First-principles data

HSE gives Nb2Ti3Mn (space group R-3m) (remark: without LO-TO splitting) a highest zone-center phonon of 331 cm⁻¹.
HSE gives AgVF6 (space group C2/m) (-1% uniaxial strain along [010]) a theoretical smallest direct gap of 2.109 eV.